1. Al4B3P3As4 (space group R3m), under uniaxial strain of +1.5% in the [0001] direction, other dimensions fixed: SCAN directional harmonic mean hole mass ⟨1/m_h*⟩⁻¹ 0.294 m₀
2. FeCoPtAu5 (space group Pmm2): HISS electronic density of states near the Fermi level (within about 0.2 eV) 0.286 states/eV per atom, degree of spin polarisation around E_F -22.74 %, largest local spin magnetic moment μ_spin 3.655 Bohr magnetons
3. Hg3Zn3Se5Te (space group P3m1): r2SCAN softest optical mode frequency at q = 0 (negative if unstable) 15.30 cm^-1
4. C10H4N2S2 (space group P21/c): r2SCAN+D4 formation energy from the elements 0.14 eV/atom